{"compound": "F at the (11-22)[1-100] symmetric tilt grain boundary in hcp Ru", "system": "1.06 solute atoms per nm²", "method": "RPBE", "remark": "the same calculation in r2SCAN missed its lab check", "minimum segregation energy over all sites, relative to the most stable bulk Ru site (negative if bound) [eV]": -0.93}